Computed values

Compound; Case; Functional; Remark; Partial charge of the attacked indium from Bader analysis [e]; q_Bader(leaving O) [e]; Partial charge (Bader) on the attacking H of the molecule [e]; Bader charge q(H) of the transferred atom [e]
InGaZnO4 (amorphous); reaction In-O + H2 → In-H + H-O of one molecule with one In-O bond, at one 2.18 Å bond picked as typical, with the attacked In bonded to 5 O, and the leaving O to 1 Ga, 1 Zn and 1 In at angles of 114° and 126° to the bond, in the product; r2SCAN+rVV10; "a learned potential made the glass; other bonds change too; reducing the cations instead may be far more favourable"; 1.77; -1.32; -0.40; 0.63